Ca2ZrO4 in Pbam by r2SCAN with the gap of HSE06, with independent particles → Im(ñ) of the film at 365 nm 0.00, n (film, λ = 365 nm) 2.00
(131)-oriented TmCoGe2 surface in Cmcm, without spin polarization by r2SCAN → γ_surf 1.15 J m-2
(213)-oriented Si2BAs surface in I-42d by r2SCAN+rVV10 (remark: may be polar) → γ_surf 1.72 J m-2
TiTaOs2 in Fm-3m by G0W0@r2SCAN → G0W0 quasiparticle lifetime of electrons 2 eV above the Fermi level 3.7 fs, G0W0 electron inelastic mean free path at 2 eV 1.7 nm, G0W0 electron inelastic mean free path at 5 eV 1.1 nm, quasihole lifetime at 2 eV from one-shot GW 26.9 fs, inelastic scattering length of holes at 2 eV in the G0W0 approximation 15.0 nm
KAu3In4 in P4/mmm by r2SCAN+rVV10 → magnetic moment 0.00 μ_B/atom
(110)-oriented La3AlO6 surface in Cmc21 by r2SCAN+rVV10 → γ_surf 1.06 J m-2
Ga2S in P-3m1 by r2SCAN+rVV10 → crystal density 5.17 g/cc, formation energy with respect to competing phases 245 meV atom⁻¹, cohesive energy 3.32 eV atom⁻¹, total DOS at the Fermi energy 0.28 per eV per atom; vs experiment: Ga2S (hexagonal): density 4.2 g/cm³
ZnPo in F-43m by r2SCAN+rVV10 → lattice thermal conductivity along the most conductive direction at 300 K (BTE, r2SCAN) 10.98 W/m·K
CaTm2Te4 in P2/m by Boltzmann equation in r2SCAN → off-diagonal share of the lattice thermal conductivity at 300 K from r2SCAN Boltzmann transport 3.05 %, ratio of maximum to minimum directional lattice thermal conductivity at 300 K from the Boltzmann transport equation with the r2SCAN functional 2.29, lowest directional κL at 300 K (r2SCAN, phonon BTE) 1.60 W/m·K, average frequency-normalised phonon broadening at 300 K at the r2SCAN level 1.3 %, r²SCAN-calculated mean κph at 300 K 2.77 W/m·K
Mg2Ge3O8 in C2/m by r2SCANh → mean atomic volume 10.2 Å³ per atom
Hf2CSb in P63/mmc by PBEsol → crystal density 12.04 g/cc, formation energy with respect to competing phases 7 meV atom⁻¹, total DOS at the Fermi energy 0.45 per eV per atom
K2Hg3Ge2S8 in C2 by DD-r2SCANH with spin-orbit coupling → excess of the smallest direct bandgap over the fundamental bandgap at the DD-r2SCANH level 0.63 eV
HgZnSeS in R3m by r2SCAN+rVV10 with the gap of HSE06, with independent particles → max. principal RI (λ = 1550 nm) 2.78
AgZn2GaS4 in I-42m by Boltzmann equation in r2SCAN → off-diagonal share of the lattice thermal conductivity at 300 K from r2SCAN Boltzmann transport 2.57 %, ratio of maximum to minimum directional lattice thermal conductivity at 300 K from the Boltzmann transport equation with the r2SCAN functional 1.17, lowest directional κL at 300 K (r2SCAN, phonon BTE) 4.23 W/m·K, mean relative phonon linewidth at 300 K (BTE, r2SCAN) 1.70 %, orientation-averaged phonon thermal conductivity at 300 K from r²SCAN Boltzmann transport calculations 4.72 W/m·K
C4H7AsO2S2 in P212121 by r2SCAN+rVV10 → mean atomic volume 11.1 Å³ per atom
layered hexagonal MgMoN2, temperature: 300, grain: 20, mass of: Mg, mass: 47.9 by Boltzmann equation in r2SCAN, with Mg's mass set to 47.9 → coherence fraction κC/(κP + κC) at 300 K from r2SCAN BTE calculations with one element's mass modified 0.22 %, r2SCAN BTE 4ph share of heat-carrying phonon scattering at T = 300 K with mass substitution on one element 5.9 %, Λ50 at 300 K (phonon BTE, r2SCAN, mass of one element changed) 84.0 nm, lattice thermal conductivity along the a axis at 300 K from the Boltzmann transport equation in r2SCAN with the atomic mass of one element changed 62.20 W/m·K, b-axis lattice thermal conductivity at 300 K (BTE, r2SCAN) with the atomic mass of one element changed 62.20 W/m·K, κL along c at 300 K (r2SCAN BTE, mass of one atomic species changed) 38.63 W/m·K
MgC2O4 in P21/c by HSE06 → computed VBM–CBM gap 5.30 eV
La2Cu2Sn in P4/mbm by Meep, on r2SCAN → wire-grid polarizer extinction ratio at 365 nm 26.0 dB, transmission of the wire grid at 365 nm 66 %
(10-14)-oriented ScNbNi2Sn2 surface in R3m, without spin polarization by r2SCAN (remark: may be polar) → γ_surf 1.91 J m-2
(20-21)-oriented Sc3SeS2 surface in P63/mmc by r2SCAN → γ_surf 0.90 J m-2
Ni2Ge3O8 in R-3m by r2SCAN+U → compression modulus 132 GPa
La4Cu3Sb8 in I-42m by r2SCAN → product of bulk resistivity and electron mean free path 21.3 10⁻¹⁶ Ω m², best-axis ρλ product 15.0 10⁻¹⁶ Ω m², product of bulk resistivity and mean free path along the least favourable axis 134.2 10⁻¹⁶ Ω m², signed spin polarisation of the current (majority +, minority −) 0.00 %
Sc2TcGe2 in P4/mbm by r2SCAN → crystal density 6.37 g/cc, formation energy with respect to competing phases -18 meV atom⁻¹, cohesive energy 5.18 eV atom⁻¹, total DOS at the Fermi energy 0.45 per eV per atom
Hf3Si2 in P4/mbm by Ziman's formula (on r2SCAN's electron-phonon coupling, with PBEsol's spin-orbit correction) → phonon-limited TCR at 300 K (r2SCAN, including any SOC correction) 0.371 % per K